Calculated properties

1. tetragonal Ta₂FePd (space group P4/mmm): r²SCAN Curie Weiss temperature 242 K
2. tetragonal Ti₃FeAs₂ (space group P-4m2): r²SCAN Curie Weiss temperature -286 K